Computed values

## ordered Mg0.6Cd0.4O (No. 166)
r2SCAN meta-GGA results
mass density: 5.84 g/cm^3
decomposition energy (negative if stable): 71 meV/atom
cohesive energy: 4.36 eV per atom

## Ga2Ge7 (P63/mmc)
r2SCAN meta-GGA results
magnetization M: 0.00 μB/atom

## GaSiSbSe (R3m)
r²SCAN+rVV10 results
enthalpy of formation: -0.25 eV per atom

## Hg3AsSe4Br (P63mc), (0001) surface, another cut
r²SCAN+rVV10 results
remark: may be polar
surface energy σ: 0.25 J/m²

## AlPO4 (No. 145)
a fit to the RPA's screening (on r²SCAN's bands) results
inverse screening length μ: 1.37 Å⁻¹

## Ba4Mn2TaSbO11F (I4mm)
r2SCAN meta-GGA results
mass density: 7.03 g/cm^3
decomposition energy (negative if stable): 11 meV/atom
cohesive energy: 5.68 eV per atom
Fermi-level density of states: 0.11 per eV per atom

## AgZn2(PO4)2 (No. 14)
r2SCAN meta-GGA results
magnetization M: 0.00 μB/atom

## Mn4Ga3Ge (No. 146)
r2SCAN meta-GGA results
bulk elastic modulus: 76 GPa

## BiFe2SbO8 (No. 44)
r²SCAN+U results
calculated E_gap: 0.51 eV

## CoFeF5 (No. 2)
r²SCAN+U results
enthalpy of formation: -2.46 eV per atom

## Ca2CuNiN2 (No. 136)
r2SCAN meta-GGA results
enthalpy of formation: -0.69 eV per atom

## MoSbS4 (No. 1)
r²SCAN+rVV10 results
average volume per atom: 21.3 Å³ per atom

## MgOs2O6 (No. 136), transition: Néel
r²SCAN linear response results
mean-field T_N from linear-response exchange constants: 1100 K
Weiss constant θ from linear-response J_ij: -1148 K
linear-response magnon bandwidth W: 304 meV
spin-wave velocity v_sw from linear-response theory: 110.0 km s⁻¹

## TiF4 (No. 139)
r²SCAN+U+rVV10 results
average volume per atom: 11.8 Å³ per atom

## NiTeO4 (No. 14)
r²SCAN+U results
E(lowest non-altermagnetic order) − E(lowest altermagnetic order): -4.9 meV per magnetic atom

## Ag2Mg2SiO5 (No. 140)
r2SCAN meta-GGA results
magnetization M: 0.00 μB/atom